Compound	Space group	Functional	Computed smallest direct gap [eV]
COTe	R3m	vdW-DF-cx	2.978